MACE-MPA-0 (machine-learned potential) gives Ti5PtZn2 [I4/mmm] an average volume per atom of 15.9 Å³/atom.